Simulation summary

Crystal	Symmetry	Functional	Result
Cs6GaSb3	No. 11	r2SCAN + spin-orbit coupling	VB spin splitting 0.00 meV; VB spin-splitting coefficient α 0.00 eV Å; conduction-band spin splitting 0.00 meV; coefficient α of the linear-in-k spin splitting in the conduction band 0.00 eV Å
Ca4PtAu3	No. 25	r2SCAN	5d-projected electron count per Pt site in the occupied bands 9.5; platinum 5d band centre (filled states only, Fermi level at zero) -2.66 eV; 5d-projected electron count per Au site in the occupied bands 9.8; gold 5d band centre (filled states only, Fermi level at zero) -4.89 eV
Ca3Ga4Ge4	No. 71	r2SCAN	CIELAB lightness L* 83; a* 0.00; CIE b* 3; CIELAB chroma 3
D019 Mn3Ga	No. 194	r2SCAN	position of the reflectivity dip 480 nm; dip reflectance 43 %